DFT results

## indium sulfide (space group #167), (10-10) facet, 7.6 Å film
mTASK results
electron affinity (EA): 3.88 eV

## lithium hafnium chloride (space group #148), 2D sheet, 1 layer
r²SCAN+D3(BJ) results
electron affinity (EA): 3.75 eV